First-principles data

monoclinic hafnium dioxide [#14], Sc_Hf–La_Hf | HSE | binding energy of the complex (energy cost of separating the pair) for E_F = E_v + E_g/2 -0.11 eV | binding energy of the complex (energy cost of separating the pair) for n-type limit, E_F = E_c -0.11 eV